Computed values

ordered Cd$_{0.75}$Hg$_{0.25}$S [Cmmm] (same cell size and shape as Mg$_{3}$HgS$_{4}$) was studied in DFT (PBEsol), where its lowest zone-center optical phonon frequency (negative if imaginary) equals -70.78 cm-1.
Within r2SCAN+D3(BJ), ordered Hf$_{3}$Te$_{0.5}$Se$_{1.5}$ [Amm2] ((001) in-plane biaxial strain of +1%) is found to have a longest Te–X distance (X = first-shell neighbor) of 3.092 Å and a strain perpendicular to the (001) plane of -0.897 %.
Within DFT (r2SCAN), ordered In$_{0.25}$Ga$_{0.75}$P$_{0.25}$Sb$_{0.5}$As$_{0.25}$ [Pmm2] (-1% [001] uniaxial strain) is found to have a total energy per atom referenced to zero strain of 0.562 meV/atom and a σ (uniaxial, tension positive) of -0.675 GPa.
TiCoPtGa [I$\bar{4}$m2] was studied in DFT (r2SCAN), where its unit-cell edge length a equals 3.880 Å, its c equals 7.193 Å, its theoretical density equals 11.39 g/cm^3, its mean NN distance equals 2.645 Å, its d$_{min}$(Ga–first shell) equals 2.645 Å and its longest Ga–X distance (X = first-shell neighbor) equals 2.744 Å.
Nb$_{10}$CoRh [C2/m] ((100) in-plane biaxial strain of +1.5%) was studied in DFT (PBEsol), where its longest Co–X distance (X = first-shell neighbor) equals 2.775 Å and its strain perpendicular to the (100) plane equals -1.536 %.
Within DFT (PBEsol), MgLuAlO$_{4}$ [Imma] (uniaxial strain ∥ [010]: +2%, transverse dimensions constant) is found to have a lowest zone-center optical phonon frequency (negative if imaginary) of 72.72 cm-1, an ε$_{∞}$ (isotropic average) of 3.643 and a directionally averaged long-wavelength refractive index of 1.909.
Within r2SCAN+D3(BJ), SrCdAsI [R$\bar{3}$m] is found to have a mean atomic volume of 32.3 Å^3/atom.
LiSb$_{3}$O$_{4}$Br$_{2}$ [Amm2] was studied in PBEsol+D3, where its hole conductivity effective mass (directional harmonic mean) equals 0.705 m0.